Simulation summary

formula  theory  remark  ΔE_rxn (species adsorbed separately) [eV]
*AlHCl → *AlCl + *H over Rh(111)  RPBE//rev-vdW-DF2  this method puts whole depositions too far uphill; a bond is so stretched that an adsorbate may be little more than its pieces  -0.06
conversion of adsorbed CH3C(CH2)N and adsorbed oxygen into adsorbed CH3C(CH)N and adsorbed OH on Mo(110)  optB88-vdW//rev-vdW-DF2  not checked against measurements  0.71